We ran DFT (PBEsol) on ordered Cr2In0.5Ga0.5 [P4/nmm] (remark: doubtful) and found that its computed band gap is 0.00 eV.

We ran HSE06+D3(BJ) on CH8N4O4Te [P-1] (-1% biaxial strain in the (100) plane) and found that its computed smallest direct gap is 4.582 eV and its hole mass (harmonic mean over directions) is 2.487 m_e.

We ran DFT (PBEsol) on lithium metaplumbate (Li2PbO3) [Cmc2_1] and found that its volume is 12.5 Å³ per atom.

We ran MACE-MPA-0 (machine-learned potential) on Cu2Ti2Co [P-3m1] and found that its energy of formation is 0.00 eV per atom.

We ran SevenNet-l3i5 (machine-learned potential) on FeMn3Hf2 [R-3m] and found that its bulk modulus is 154 GPa.

When IrCoNb2 [Pmn2_1] ((010) in-plane biaxial strain of -1.5%) is calculated with PET-MAD-S 1.6 (machine-learned potential) (remark: doubtful: it relaxed to a cell whose proportions differ from the given one's by over 8%), the energy relative to the unstrained cell is 1.833 meV/atom and the mean in-plane stress, positive in tension is -1.320 GPa.

We ran DFT (PBEsol) on Co3Ga [Pm-3m] (-2% biaxial strain in the (001) plane) and found that its orbital moment of the most magnetic element is 0.082 μB, its energy relative to the unstrained cell is 3.398 meV/atom and its mean in-plane stress, positive in tension is -2.763 GPa.

When Ni3PdTi2HfP4 [Pm] is calculated with r2SCAN meta-GGA, the energy of formation is -1.01 eV per atom.